Calculated properties

r2SCAN+rVV10 predicts that a surface Al atom (bonded to 6 O; 0.7 Å below the adsorbate-free surface's top heavy atom) beside reacted SiH3Cl (split into SiH3 (on O) and Cl (on Al)) on clean α-Al2O3(0001) (adsorbate coverage of 0.73 per nm²) (remark: other products may be lower) has a smallest bond length d(Al–O) of 1.73 Å and a longest Al–O bond length of 2.11 Å.